DFT results

With r²SCAN, we obtain for an O atom (bonded to 2 In and 2 Zn at 1.98 to 2.24 Å) in low-density a-InGaZnO4 model with ρ = 5.24 g·cm⁻³ (defect-free, quenched sample 7) (remark: such values missed their lab check; a learned potential made the glass) a nuclear quadrupole coupling constant C_Q of ¹⁷O of 1.89 MHz and a quadrupolar asymmetry parameter η_Q of 0.65.